TASK on r2SCAN geometries gives tetragonal SnO2 (P42/mnm) with 4.17% of the Sn atoms replaced by Nb (1.1×10²¹ cm⁻³) (neutral dopants in a periodic supercell, undoped r2SCAN lattice parameters, without SOC) (remark: not checked against measurements; dopant states pin the Fermi level, so the carrier count is an estimate) a mean energy of the minority-spin Nb d level in the conduction band (above the valence band edge) of 5.24 eV, a bottom of the minority-spin Nb d level in the conduction band (above the valence band edge) of 4.76 eV, a top of the minority-spin Nb d level in the conduction band (above the valence band edge) of 5.64 eV, a filling of the minority-spin Nb d level in the conduction band of 0.0 % and a share on Nb of the minority-spin Nb d level in the conduction band of 62 %.

HSE06 on r2SCAN geometries predicts that In2O3 (Ia-3) with Nb on 6.25% of the In sites (1.9×10²¹ cm⁻³) (periodic array of neutral dopants, site beside 6 O, at the undoped r2SCAN lattice, site symmetry 2, no spin-orbit coupling) (remark: not checked against measurements; another form is close in energy, and other methods may prefer it) has a mean energy of the minority-spin Nb d level in the conduction band (above the valence band edge) of 5.69 eV, a bottom of the minority-spin Nb d level in the conduction band (above the valence band edge) of 5.47 eV, a top of the minority-spin Nb d level in the conduction band (above the valence band edge) of 5.97 eV, a filling of the minority-spin Nb d level in the conduction band of 0.0 % and a share on Nb of the minority-spin Nb d level in the conduction band of 51 %.